formula & symmetry & theory & net moment [μB per atom] \\
\hline
AgTaMoS4 & P2/m & r²SCAN+rVV10 & 0.0 \\
LuAP & P2$_{1}$/m, No. 11 & r2SCAN & 0.0 \\
HfTa3C4 & Pm-3m & r2SCAN & 0.0 \\
ZnP$_{6}$ON$_{10}$ & C2/m, No. 12 & r²SCAN+rVV10 & 0.0 \\
AgPH$_{2}$ & P3$_{1}$21, No. 152 & r2SCAN & 0.0 \\
Hf$_{3}$Zr$_{7}$TlC$_{9}$Sb & P3m1, No. 156 & PBEsol & 0.0 \\
AsPSe$_{3}$ & Pnn2, No. 34 & r²SCAN+D4 & 0.0 \\
SnSi$_{2}$O$_{6}$ & C2/c, No. 15 & HSE06 & 0.0 \\